Computed values

compound; symmetry; case; functional; theoretical band gap [eV]
Co3 Ni1 Ru3; I4mm; biaxially strained by -3% in the (001) plane; DFT (PBEsol); 0.00
C1 Mn2 Ni1 Zn1; P4/mmm; 120° spin spiral; DFT (PBEsol); 0.00
Pb2 S3 Zn1; Amm2; -; HSE06 hybrid DFT; 1.12
V2RhNi; P4/mmm; -; SCAN+rVV10; 0.00